Calculated properties

We ran HSE06@PBE on In4AlGa3P6As2 (Pm, monoclinic) (-2.4% biaxial strain in the (001) plane, other dimensions held) and found that its theoretical E_gap is 0.99 eV.
We ran GGA-PBE on intermetallic IrPd3 (P-6m2, hexagonal) (at 4 GPa) and found that its theoretical E_gap is 0.00 eV.
We ran GGA-PBE on the magnesium cadmium mercury telluride MgCdHg2Te4 (Pmm2, orthorhombic) (+1.5% uniaxial strain along [001]) and found that its theoretical E_gap is 0.16 eV.
When ordered GeS0.4Se0.6 (Immm, orthorhombic) is calculated with optB86b-vdW, the theoretical E_gap is 0.00 eV.